First-principles data

PBEsol gives Ge substituting for P in In4PAs2Sb (P-4m2) (1 in 4) a substitution energy of 1.01 eV.
r2SCAN predicts that a substitutional Ir impurity at the Pt site (Ir_Pt) in cubic RhPtSi (F-43m) (1 of 8 replaced) has a substitution energy of 0.52 eV.
optB88-vdW predicts that a substitutional P impurity at the N site (P_N) (site 3 of 4) in monoclinic Sr2NbN3 (C2/c) (1 of 12 replaced) (remark: doubtful: it includes the strain energy of another functional's geometry) has a substitution energy of 1.34 eV.
LDA gives a substitutional Pt impurity at the Co site (Pt_Co) (12-fold site) in cubic Co21B6Sn2 (Fm-3m) (1 of 21 replaced) (remark: doubtful: it includes the strain energy of another functional's geometry) a substitution energy of 0.03 eV.
PBEsol predicts that a substitutional Mn impurity at the Ru site (Mn_Ru) in monoclinic Hf2RuSi2 (C2/m) (1 of 6 replaced) has a substitution energy of 0.54 eV.
MACE-MPA-0 (machine-learned potential) predicts that a substitutional P impurity at the Se site (P_Se) in cubic Mg3CdSe4 (P-43m) (1 of 16 replaced) has a substitution energy of 1.74 eV.
HSE06 gives a substitutional Sc impurity at the Ti site (Sc_Ti) (site 2 of 2) in hexagonal Ti4SnC2P (P-6m2) (1 of 16 replaced) a substitution energy of 0.30 eV.
r2SCAN+SOC predicts that a substitutional Cd impurity at the Al site (Cd_Al) (6-fold site) in rhombohedral Ba3Mg2Al7 (R-3m) (1 of 28 replaced) has a substitution energy of 0.01 eV.
PBEsol predicts that Ni substituting for Pt in LaPt4Ag (F-43m) (1 in 16) has a substitution energy of 0.58 eV.
vdW-DF2 gives a substitutional Ga impurity at the In site (Ga_In) in rhombohedral InAl4P3Sb2 (R3m) (1 of 4 replaced) a substitution energy of -0.23 eV.
HSE06 gives a substitutional Sb impurity at the Se site (Sb_Se) in monoclinic Ge4SeTe3 (Pm) (1 of 4 replaced) (remark: doubtful: it includes the strain energy of another functional's geometry) a substitution energy of 0.97 eV.
PBEsol gives B substituting for Sn in kesterite Cu2ZnSnSe4 (I-4) (1 in 4) a substitution energy of 1.26 eV.
r2SCAN predicts that Bi substituting for Sb in Ca5Sb3 (P63/mcm) (1 in 12) has a substitution energy of 0.42 eV.
PBEsol gives a substitutional F impurity at the O site (F_O) (site 2 of 2) in tetragonal LiLa2AuO2Te2 (P-4m2) (1 of 8 replaced) a substitution energy of 0.66 eV.
PBEsol gives W substituting for Co in Co3Si (P63/mmc) (1 in 18) a substitution energy of 0.59 eV.
HSE06 predicts that a substitutional Zn impurity at the Pd site (Zn_Pd) (next to 2 Au and 10 Pd) in cubic Pd7Au (Fm-3m) (1 of 28 replaced) has a substitution energy of -1.95 eV.
r2SCAN+SOC predicts that a substitutional Mg impurity at the Mo site (Mg_Mo) in monoclinic MoB (C2/c) (1 of 14 replaced) has a substitution energy of 1.02 eV.
HSE06 gives Sn substituting for Ga in Y5Ir2Ga (Fmmm) (1 in 4) a substitution energy of -0.68 eV.
HSE06 gives a substitutional Si impurity at the Ga site (Si_Ga) (12-fold site) in hexagonal LaCu4Ga6 (P-6m2) (1 of 18 replaced) a substitution energy of 0.66 eV.
LDA gives Lu substituting for Y in SrY2O4 (Fd-3m) (1 in 8) (remark: doubtful: it includes the strain energy of another functional's geometry) a substitution energy of 0.12 eV.
LDA gives a substitutional P impurity at the N site (P_N) (next to 4 Ge) in rhombohedral HfGe5N8 (R-3m) (1 of 16 replaced) (remark: doubtful: it includes the strain energy of another functional's geometry) a substitution energy of 2.39 eV.
WC predicts that a substitutional C impurity at the N site (C_N) (next to 6 Sc) in rhombohedral Sc6AlN7 (R-3) (1 of 14 replaced) (remark: doubtful: it includes the strain energy of another functional's geometry) has a substitution energy of 4.11 eV.
r2SCAN gives a substitutional Ge impurity at the Sn site (Ge_Sn) in tetragonal Sr2SnO4 (P42/ncm) (1 of 4 replaced) (remark: doubtful: this method may have relaxed the cell to another structure than the given one) a substitution energy of -0.09 eV.
r2SCAN+rVV10 predicts that a substitutional Pt impurity at the Ni site (Pt_Ni) in rhombohedral NiRhF6 (R-3) (1 of 4 replaced) has a substitution energy of 2.73 eV.
LDA gives Se substituting for Te in CsRbHgTe (F-43m) (1 in 8) (remark: doubtful: it includes the strain energy of another functional's geometry) a substitution energy of -0.03 eV.
r2SCAN gives Mg substituting for Sn (site 6 of 6) in Si7GeSn6 (Imm2) (1 in 12) (remark: doubtful) a substitution energy of 1.38 eV.
PET-OMAD-S (machine-learned potential) predicts that a substitutional Lu impurity at the Hf site (Lu_Hf) in rock-salt HfN (Fm-3m) (1 of 27 replaced) has a substitution energy of 0.29 eV.
r2SCAN gives a substitutional Re impurity at the Ta site (Re_Ta) in rhombohedral double perovskite Ba2BiTaO6 (1 of 4 replaced) (remark: doubtful) a substitution energy of 5.84 eV.
SOGGA predicts that a substitutional Sb impurity at the Mo site (Sb_Mo) in hexagonal CsMo3S3 (P63/m) (1 of 12 replaced) has a substitution energy of 3.54 eV.
SevenNet-0 (machine-learned potential) gives Mg substituting for Mn in Mn2B (I4/mcm) (1 in 16) a substitution energy of 1.65 eV.
r2SCAN+SOC gives a substitutional C impurity at the P site (C_P) in orthorhombic CuPS (Pnma) (1 of 8 replaced) (remark: doubtful: it includes the strain energy of another functional's geometry) a substitution energy of 2.33 eV.
PET-MAD-S 1.6 (machine-learned potential) predicts that a substitutional Zr impurity at the Sn site (Zr_Sn) in rhombohedral RaB2SnO6 (R-3) (1 of 7 replaced) has a substitution energy of -5.68 eV.